First-principles data

A surface Ti atom (bonded to 5 O, and to F of the adsorbate; 1.7 Å below the adsorbate-free surface's top heavy atom; one of 2 alike) beside intact adsorbed SiF4 on hydroxylated anatase TiO$_{2}$(001) slab with 4.7 terminally bound OH per nm² of surface (at a coverage of 0.78/nm²) was studied in PBEsol ΔSCF on r²SCAN+rVV10 geometries (remark: its lab check passed, but had no case like this; the real surface's full reconstruction is left out; less sure for a transition metal in a compound), where its Ti 2p3/2 binding energy shift relative to the substrate peak equals 0.11 eV.
Cr on Al's site in wurtzite AlN in P63mc (charge -1, 4 unpaired electrons, no free-carrier scattering, 1e20 defects/cm³, averaged over directions) was studied in PBEsol (partly with r²SCAN force constants) + T-matrix and Boltzmann transport (remark: the same calculation in r2SCAN missed its lab check on dopants that give free carriers; the defect's scattering is probably a little low; leaves out scattering by the defect's spin or reorientation; sensitive to a small gap between the defect's levels), where its phonon thermal conductivity at 300 K with defect-induced force-constant changes but no mass difference equals 127 W m⁻¹ K⁻¹.
Within rev-vdW-DF2, the fragmentation of adsorbed SiBr$_{3}$N(CH$_{3}$)$_{2}$ into N(CH$_{3}$)$_{2}$ and SiBr$_{3}$ adspecies on Si-terminated Mo$_{5}$Si$_{3}$(110) (remark: not checked against measurements) is found to have a reaction energy with each species adsorbed separately of -1.50 eV.
SiH$_{2}$I$_{2}$/IrSi(011) (b < a < c setting, Si-terminated) with 8.9 Cl/nm² preadsorbed (slab area 1.57 × 10⁻¹⁴ cm² per cell) was studied in rev-vdW-DF2 (remark: this method missed its lab check on clean surfaces; it may split as it lands), where its chemisorption or physisorption energy (negative if bound) equals -0.42 eV.
the reaction Al(N(CH3)2)(dmap)* → Al(N(CH3)2)* + dmap* on Al/Cu-terminated θ-CuAl2(101) (dmap: 1-dimethylamino-2-propoxide) was studied in harmonic transition-state theory on optB88-vdW//rev-vdW-DF2 (remark: the same calculation in rev-vdW-DF2 missed its lab check on barriers; DFT didn't follow the whole path), where its lg(k$_{fwd}$/s⁻¹) at 200 °C equals -0.6, its lg(k$_{fwd}$/s⁻¹) at 300 °C equals 2.0, its lg(k$_{fwd}$/s⁻¹) at 400 °C equals 3.9 and its log10(k$_{rev}$/s⁻¹) at 300 °C, per site at unit coverages equals 5.6.
Within PBEsol, a nearest-neighbor $\mathrm{Cr_{Nb}}$–$\mathrm{Va_{Nb}}$ pair in bcc columbium (most stable configuration on the diffusion path) (remark: this method missed its lab check) is found to have an algebraically smallest eigenvalue of P$_{ij}$, the elastic dipole tensor (positive if the crystal expands) of -16.6 eV, an intermediate eigenvalue of the elastic dipole tensor (positive for lattice expansion) of -16.6 eV and a maximum eigenvalue of the elastic dipole tensor P$_{ij}$ (positive = expansive) of -15.5 eV.
Within HSE06, an O atom (bonded to 1 H at 0.97 Å, 1 Si at 1.68 Å and 1 Al at 2.01 Å; bonded to the added H; 0.5 Å into the amorphous SiO2 from the interface) at an O vacancy with added 2 H (charge +4; 1.4 Å into the amorphous Al2O3 from the interface) in a stack of a-Al$_{2}$O$_{3}$ on a-SiO$_{2}$ (remark: one small model of the interface; includes a wider rearrangement of the stack; an unsure alignment; the passivant doesn't stay bonded at the defect) is found to have a ground-state O partial charge from intrinsic atomic orbitals of -0.77 e.
Within r²SCAN + a Boltzmann size-effect model, Nb5B6 in Cmmm ((110) top surface, current along [001], single crystal with fully diffuse surfaces, with the a axis shorter than b) (remark: not checked against measurements; its bulk resistivity comes from a calculation that missed its lab check) is found to have a film resistivity ρ at t = 5 nm, T = 295 K of 30.6 μΩ cm, a film resistivity ρ at t = 10 nm, T = 295 K of 22.3 μΩ cm and a film resistivity ρ at t = 20 nm, T = 295 K of 17.8 μΩ cm.